DFT results

At the r2SCAN+rVV10 level, the reaction SiH3CH3(g) → SiH2CH3* + H* (dissociative adsorption) at two neighbouring rebonded atoms at a step's foot (bare Si and bare Si) on clean Si(001)-(2×1) with rebonded SB steps (4.73 nm² cell) (remark: a structure isn't fully relaxed; the steps were kept buckled, though a level form with spins is lower in some methods) shows a length of the newly formed Si-Si bond in the product of 2.35 Å and a H–Si distance for the bond formed in the reaction, in the product of 1.49 Å.